First-principles data

compound, space group, case, functional, result
hafnium monocarbide, #225, osmium substitutional on carbon (Os_C), DFT-r2SCAN, Bader charge on Os -1.58 e; Os magnetic moment 0 μB; V_rel 17.1 Å³; nearest Os–Hf separation 2.42 Å; nearest Os–C separation 2.93 Å
tantalum mononitride, #187, osmium substitutional on tantalum (Os_Ta), DFT-r2SCAN, Bader charge on Os 0.35 e; Os magnetic moment 0 μB; V_rel -0.1 Å³; nearest Os–N separation 2.16 Å; nearest Os–Ta separation 2.69 Å
Al1 Sc1, #221, "vacancy-mediated osmium diffusion, substitutional on the Al site, paired with V_Al", DFT-r2SCAN, "Bader charge on Os in the most stable configuration -2.88 e; m_Os, lowest-energy state 0 μB; ground-state relaxation volume -10.6 Å³; d_min(Os-Sc) in the lowest-energy configuration 2.81 Å; d_min(Os-Al) in the lowest-energy configuration 3.25 Å"
Al3 Ni2, #164, "osmium substitutional on aluminum (Os_Al), energetically preferred site among the inequivalent ones", DFT-r2SCAN, Bader charge on Os -1.42 e; Os magnetic moment 0 μB; V_rel 0.2 Å³; nearest Os–Ni separation 2.45 Å; nearest Os–Al separation 2.65 Å
zirconium mononitride, #225, "vacancy-mediated osmium diffusion, substitutional on the N site, paired with V_N", DFT-r2SCAN, "Bader charge on Os in the most stable configuration -2.13 e; m_Os, lowest-energy state 0 μB; ground-state relaxation volume 18.1 Å³; d_min(Os-Zr) in the lowest-energy configuration 2.44 Å"
niobium disilicide, #180, osmium at an interstitial site (Os_i), DFT-r2SCAN, Bader charge on Os -2.96 e; Os magnetic moment 0 μB; V_rel 22.9 Å³; nearest Os–Si separation 2.23 Å; nearest Os–Nb separation 2.73 Å